Simulation summary

Calculations on NaCu3MnTeO6 (C2) with r²SCAN+U yield a shear modulus of 35 GPa and a Young's modulus of 95 GPa.